[r2SCAN] HfCoNiSi2 (space group #129), (100) surface, 7.4 Å film: mean distance to the nearest neighbour = 2.310 Å, distance between the film's outermost nuclei = 6.021 Å, shortest distance between two atoms = 2.171 Å
[PBEsol] MgZr2O5 (space group #63), (001) surface, 15.6 Å film: mean distance to the nearest neighbour = 1.986 Å, distance between the film's outermost nuclei = 14.55 Å, shortest distance between two atoms = 1.836 Å
[PBEsol] CoNi3B2 (space group #42), (110) surface, 3.6 Å film: mean distance to the nearest neighbour = 1.938 Å, distance between the film's outermost nuclei = 2.565 Å, shortest distance between two atoms = 1.863 Å
[PBE+D3(BJ)] MoReS4 (space group #6), 2D sheet, 1 layer: mean distance to the nearest neighbour = 2.391 Å, height between the outermost atoms = 3.304 Å, lattice constant a = 3.101 Å, lattice constant b = 5.493 Å
[PBEsol] NaO3Cl (space group #11), (001) surface, 18.7 Å film: mean distance to the nearest neighbour = 1.696 Å, distance between the film's outermost nuclei = 17.69 Å, shortest distance between two atoms = 1.480 Å
[r2SCAN] ReGe2 (space group #12), (100) surface, 12.0 Å film: mean distance to the nearest neighbour = 2.524 Å, distance between the film's outermost nuclei = 10.03 Å, shortest distance between two atoms = 2.469 Å
[PBE] fluorite-type PtAl2, (110) surface, 6.3 Å film: mean distance to the nearest neighbour = 2.527 Å, distance between the film's outermost nuclei = 4.057 Å, shortest distance between two atoms = 2.510 Å
[PBEsol] Hf4CN2 (space group #119), (100) surface, 9.0 Å film: mean distance to the nearest neighbour = 2.194 Å, distance between the film's outermost nuclei = 7.067 Å, shortest distance between two atoms = 2.122 Å
[r2SCAN] Al4AsSb3 (space group #160), (11-20) surface, 6.4 Å film: mean distance to the nearest neighbour = 2.577 Å, distance between the film's outermost nuclei = 4.921 Å, shortest distance between two atoms = 2.418 Å
[PBE] La2IrAgSb2 (space group #160), (11-20) surface, 7.1 Å film: mean distance to the nearest neighbour = 2.754 Å, distance between the film's outermost nuclei = 6.162 Å, shortest distance between two atoms = 2.552 Å
[PBE] MgCdZn2S4 (space group #156), (11-20) surface, 6.0 Å film: mean distance to the nearest neighbour = 2.341 Å, distance between the film's outermost nuclei = 4.434 Å, shortest distance between two atoms = 2.265 Å
[PBEsol] CdHgSTe (space group R3m), (11-20) surface, 6.6 Å film: mean distance to the nearest neighbour = 2.558 Å, distance between the film's outermost nuclei = 5.005 Å, shortest distance between two atoms = 2.452 Å